First-principles data

When a Zn atom (in C2H5Zn; bonded to C, and to 2 O of the surface) of the adsorbed product of the step O-H* + ZnEt2 → O-ZnEt* + C2H6 on amorphous Al2O3 with 7.2 OH per nm² (coverage 0.90 per nm²) is calculated with r2SCAN+rVV10 (remark: one small patch, and a learned potential made the glass; the surface is metastable, as it has a lower form; the product may have lower forms), the Zn-C bond distance is 1.93 Å, the length of the shortest bond from zinc to surface oxygen is 1.93 Å, the d_max(Zn–O) to the surface is 1.98 Å and the Δz above the uppermost heavy atom of the adsorbate-free surface is -0.3 Å.